DFT results

Formula; Space group; System; Method; Mean distance to the nearest neighbour [Å]; Height between the outermost atoms [Å]; Mean spacing of the layers [Å]
ordered MoSe1.8Te0.2; Cm; sheet, number of layers: 2; r²SCAN+D3(BJ); 2.537; 10.23; 6.617